DFT results

Task: estimate the HSE06-D3(BJ)//r2SCAN+rVV10 result for the reaction BCl* → B* + Cl* (decomposition of an adsorbed fragment; the group's Cl moves to a surface Si atom that is two bonds from its site) bridging the two atoms of one dimer (Si and Si) on otherwise clean Si(001)-2×1 (2.36 nm² cell) (remark: r2SCAN+rVV10 missed its lab check on barriers).
Answer: E_act 1.22 eV and reverse activation energy 0.66 eV

Q: What does PBEsol ΔSCF on r2SCAN+rVV10 geometries give for an O atom (in C2H6GaO3; bonded to 2 O) of the adsorbed product of the step O-GaMe2* + O3 → O-GaMe(CH2-OOOH)* (earlier: GaMe3 binds at O-H and loses Me as CH4) on α-cristobalite SiO2(101) with 4.9 Q³ silanols/nm² (coverage 0.61 per nm²) (remark: not checked against measurements; the product may have lower forms; less sure, as electrons probably drifted into a level that the hole pulls down)?
A: The core-level O 1s binding-energy shift (relative to O bonded to 2 O in gaseous O3) is -6.95 eV.